Within DD-r2SCAN, the Zn_Si–S_Si center in diamond cubic Si (Fd-3m) (global-minimum configuration found for each charge state) is found to have a (0/+1) thermodynamic transition level above the valence band edge of 0.03 eV, a pressure coefficient of the (+1/0) transition level relative to the valence band maximum of -6 meV/GPa and a pressure coefficient of the (+1/0) transition level relative to the conduction band, as depth below the CBM of -11 meV/GPa.